{"formula": "Cu2Ga2Se2TeS", "sg": "C2", "xc": "r2SCAN+D3(BJ)", "remark": "doubtful: it includes the strain energy of another functional's geometry", "CuGaSeTe–CuGaSeS mixing energy (I212121 endmembers as reference) [meV atom⁻¹]": 3.723}